Task: estimate the HSE06 result for BeLiVO<sub>4</sub> (I-4) (+1.5% (100) biaxial strain).
Answer: calculated smallest direct gap 5.307 eV

Task: estimate the PBEsol0 result for ZnCd2S2Se (P1).
Answer: calculated smallest direct gap 2.181 eV

Q: What does PBEsol+D3 give for Rb4AuI3 (Cmmm) (at 2 GPa)?
A: The calculated smallest direct gap is 3.379 eV.

Task: estimate the CAM-B3LYP result for B<sub>2</sub>NAs (P-4m2) (-0.8% strain applied along the [001] axis).
Answer: calculated smallest direct gap 3.855 eV

Task: estimate the LDA result for Ga2Al3As5 (C2).
Answer: calculated smallest direct gap 1.165 eV

Task: estimate the DD-r²SCANH result for Ga4S4TeSe (Imm2).
Answer: calculated smallest direct gap 3.637 eV

Task: estimate the HSE06 result for monoclinic Ga<sub>2</sub>O<sub>3</sub> (ε<sub>biax</sub> = +3% in the (010) plane, all other strains zero).
Answer: calculated smallest direct gap 3.707 eV, strain-induced change in total energy 24.23 meV/atom and mean in-plane stress (negative in compression) 11.51 GPa
When unstrained Ga2O3 (β, C2/m) is measured, the smallest direct gap is 4.9 eV (ARPES).

Task: estimate the HSE06 result for Al<sub>3</sub>PSb<sub>2</sub> (Imm2) (+3% (001) biaxial strain).
Answer: calculated smallest direct gap 1.602 eV